Calculations on the reaction Si-O + HCl → Si-Cl + H-O of one molecule with one Si-O bond in glassy La2Si2O7 (local environment of one typical 1.69 Å bond: 4 O around the attacked Si, 2 Si and 1 La around the leaving O, whose remaining bonds make 90° and 135° with that bond) with rev-vdW-DF2 on r2SCAN+rVV10 geometries (remark: not checked against measurements; a learned potential made the glass; other bonds change too; the search is unsure in glasses with a metal; includes a lasting rearrangement of the glass) yield an energy of the pre-reaction complex relative to the gas-phase molecule and the bare glass of 3.21 eV.
With r2SCAN+rVV10, we obtain for the reaction Se-Se + H2O → Se-OH + H-Se of one molecule with one Se-Se bond in amorphous As2Se3 (at one 2.36 Å bond picked for a low transition state, with the attacked Se bonded to 1 Se and 1 As, and the leaving Se to 1 Se and 1 As at an angle of 99° to the bond) (remark: not checked against measurements; a learned potential made the glass) an energy of the pre-reaction complex relative to the gas-phase molecule and the bare glass of -0.22 eV.
With r2SCAN on r2SCAN+rVV10 geometries, we obtain for the reaction In-O + NH3 → In-NH2 + H-O of one molecule with one In-O bond in amorphous In2O3 (at one 2.24 Å bond picked as typical, with the attacked In bonded to 6 O, and the leaving O to 4 In at angles of 99°, 100° and 103° to the bond) (remark: not checked against measurements; a learned potential made the glass; other bonds change too; the search is unsure in glasses with a metal; includes a lasting rearrangement of the glass) an energy of the pre-reaction complex relative to the gas-phase molecule and the bare glass of 2.28 eV.
Calculations on the reaction Si-H + NH3 → Si-NH2 + H2 of one molecule with one Si-H bond in silicon-rich amorphous SiN:H containing 13 at.% hydrogen (modeled as Si52N56H16) (representative 1.49 Å bond, attacked Si with 1 H, 2 N and 1 Si neighbours, leaving H with 1 Si neighbours) with PBE0-D3(BJ) on r2SCAN+rVV10 geometries (remark: not checked against measurements; the glass is a bond-switching model) yield an energy of the pre-reaction complex relative to the gas-phase molecule and the bare glass of 0.81 eV.
Calculations on the reaction Si-N + HCl → Si-Cl + H-N of one molecule with one Si-N bond in amorphous Si4O5N2 (at one 1.73 Å bond picked as typical, with the attacked Si bonded to 2 O and 2 N, and the leaving N to 3 Si at angles of 123° and 125° to the bond) with PBE0-D3(BJ) on r2SCAN+rVV10 geometries (remark: not checked against measurements; a learned potential made the glass) yield an energy of the pre-reaction complex relative to the gas-phase molecule and the bare glass of 0.39 eV.
With PBE0-D3(BJ) on r2SCAN+rVV10 geometries, we obtain for the reaction Al-O + NH3 → Al-NH2 + H-O of one molecule with one Al-O bond in amorphous LaAlO3 (at one 1.81 Å bond picked as typical, with the attacked Al bonded to 4 O, and the leaving O to 2 Al and 2 La at angles of 94°, 97° and 158° to the bond) (remark: not checked against measurements; a learned potential made the glass; other bonds change too; the search is unsure in glasses with a metal) an energy of the pre-reaction complex relative to the gas-phase molecule and the bare glass of 0.28 eV.
Calculations on the reaction Si-O + H2 → Si-H + H-O of one molecule with one Si-O bond in glassy MgSiO3 (attack on the Si of one SiO4 unit, at a 1.62 Å bond selected for a low-lying product, leaving O shared by 1 Si and 2 Mg at 91° and 170° to that bond) with r2SCAN on r2SCAN+rVV10 geometries (remark: not checked against measurements; a learned potential made the glass; other bonds change too; the search is unsure in glasses with a metal) yield an energy of the pre-reaction complex relative to the gas-phase molecule and the bare glass of 0.68 eV.
Calculations on the reaction W-O + NH3 → W-NH2 + H-O of one molecule with one W-O bond in glassy WO3 (single reaction site picked for a low TS: breaking bond 1.94 Å, first shell of attacked W 5 O, first shell of leaving O 2 W, angle at leaving atom 105°) with r2SCAN on r2SCAN+rVV10 geometries (remark: not checked against measurements; a learned potential made the glass; other bonds change too; its cells are open ones, with large voids; the search is unsure in glasses with a metal; counted from a lower form of the glass) yield an energy of the pre-reaction complex relative to the gas-phase molecule and the bare glass of -1.62 eV.
Calculations on the reaction Ti-O + H2 → Ti-H + H-O of one molecule with one Ti-O bond in glassy SrTiO3 (single site picked for low TS energy, d(Ti–O) = 1.79 Å, attacked Ti coordination 5 O, leaving O coordination 1 Ti + 3 Sr, angles to the bond at that O = 108°, 119°, 131°) with PBE0-D3(BJ) on r2SCAN+rVV10 geometries (remark: not checked against measurements; a learned potential made the glass; other bonds change too; the search is unsure in glasses with a metal) yield an energy of the pre-reaction complex relative to the gas-phase molecule and the bare glass of 0.33 eV.